DFT results

compound & space group & system & theory & remark & surface energy σ [J/m2] \\
\hline
HfTiN$_{2}$ & P4/nmm & (100) slab, film 9.4 angstroms in thickness & PBEsol & doubtful: it includes the strain energy of another functional's geometry & 2.93 \\